First-principles data

| Formula | Space group | Theory | Hyperbolic spectral bandwidth Δ(ħω) [eV] | Average interband contribution to Im(ε) in the 800–2500 nm range |
|---|---|---|---|---|
| Sr3Zn3Ga2 | Cmcm, no. 63 | DFT-r2SCAN | 0.00 | 31 |